Simulation summary

Calculations on a film of Fm-3m LuS(100) on Cmcm InVO4(010), lattice match 2 with r²SCAN+rVV10 yield a shortest interatomic distance across the interface of 2.05 angstrom and an interface dipole of -4.06 eV.
Calculations on a film of Pm-3m ZrIr3(100) on Pnma Cs2S(001) with r²SCAN+rVV10 yield a shortest interatomic distance across the interface of 2.36 angstrom and an interface dipole of 3.71 eV.
With r²SCAN+rVV10, we obtain for a film of P63/m Nb3Te4(10-10) on R-3c PrAlO3(11-20), lattice match 2 a shortest interatomic distance across the interface of 1.92 angstrom and an interface dipole of 0.120 eV.
With r²SCAN+rVV10, we obtain for a film of Fm-3m ThSe(100) on P21/c Pb2O3(10-1) a shortest interatomic distance across the interface of 1.99 angstrom and an interface dipole of -1.64 eV.
Calculations on a film of R-3m LaCuO2(01-12) on Fd-3m Ge(100) with r²SCAN+rVV10 yield a shortest interatomic distance across the interface of 1.89 angstrom and an interface dipole of -1.80 eV.
With r²SCAN+rVV10, we obtain for a film of Fm-3m PbS(110) on P4mm PbTiO3(210), lattice match 3 a shortest interatomic distance across the interface of 2.27 angstrom and an interface dipole of -0.260 eV.
With r²SCAN+rVV10, we obtain for Fm-3m Au(111) on Fm-3m RbH(100) a shortest interatomic distance across the interface of 1.66 angstrom and an interface dipole of 3.20 eV.
With r²SCAN+rVV10, we obtain for a film of P6/mmm ScB2(10-11) on Cmmm Ta5B6(010) a shortest interatomic distance across the interface of 1.74 angstrom.
Calculations on P-62m TaN(10-11) on I4/mmm BaO2(001) with r²SCAN+rVV10 yield a shortest interatomic distance across the interface of 1.94 angstrom and an interface dipole of -0.465 eV.
Calculations on Pm-3m ThTe(100) on Ia-3d Y3Al5O12(100), fit 2 with r²SCAN+rVV10 yield a shortest interatomic distance across the interface of 2.26 angstrom and an interface dipole of 1.27 eV.
With r²SCAN+rVV10, we obtain for a film of Fm-3m Rh(111) on Fm-3m Rb2PtCl6(111) a shortest interatomic distance across the interface of 2.42 angstrom and an interface dipole of 0.446 eV.
With r²SCAN+rVV10, we obtain for a film of Im-3m W(110) on P63/mmc MoS2(0001) a shortest interatomic distance across the interface of 2.38 angstrom and an interface dipole of -0.0950 eV.